According to DFT (r2SCAN), CaYbH2Cl2 [P4mm] (at 300 K) has a lattice thermal conductivity (a) of 3.7 W/(m K), a lattice thermal conductivity (b) of 3.7 W/(m K) and a lattice thermal conductivity (c) of 1.2 W/(m K).
At the r2SCAN+rVV10 level, AgCuSb<sub>2</sub>Se<sub>4</sub> [C2] (for T = 300 K) shows a lattice thermal conductivity of 0.71 W/(m K), an isotopically pure lattice thermal conductivity of 0.71 W/(m K), a lattice thermal conductivity in 100 nm grains of 0.62 W/(m K), a lattice thermal diffusivity of 0.43 mm²/s, an isochoric heat capacity of 1.64 MJ/(m³ K) and a heat capacity weighted anharmonic linewidth percent of frequency of 6.6.